- ZnIrTi6 (Pm-3), (312) surface plane: r2SCAN surface energy γ 2.0 J/m²
- Ti7ZrMg16O32 (C2), (20-1) surface plane: r2SCAN surface energy γ 1.6 J/m²
- CaAl2S4 (Imma), (001) surface: r2SCAN (remark: may be polar) surface energy γ 0.9 J/m²
- CoSi15N32 (R-3), (3-2-12) surface plane: r2SCAN surface energy γ 3.2 J/m²
- ZrHf3O (R3), (2-1-16) surface plane: r2SCAN surface energy γ 2.0 J/m²
- HgCuAgGeTe4 (I-4), (121) surface plane: r²SCAN+rVV10 surface energy γ 0.5 J/m²
- Al16Ag16Te7Se24S (C2), (100) surface plane: r2SCAN surface energy γ 0.4 J/m²
- Ti5Si3B (P63/mcm), (21-30) surface: r2SCAN surface energy γ 2.3 J/m²
- BiZr2Sc (I-4), (001) surface plane: r2SCAN surface energy γ 1.1 J/m²
- lithium magnesium borate (C2/c), (001) surface plane: r2SCAN surface energy γ 0.5 J/m²
- BeCd11Mg4Te16 (I-42m), (001) surface plane: r2SCAN surface energy γ 0.6 J/m²
- BS (R3m), (01-18) surface: r²SCAN+rVV10 (remark: may be polar) surface energy γ 1.0 J/m²